Calculated properties

## BaPd2Au (R-3m)
DFT-r2SCAN results
lattice parameter a: 4.667 Å
lattice parameter c: 15.71 Å
theoretical density: 9.194 g/cm3
⟨d$_{NN}$⟩: 2.781 Å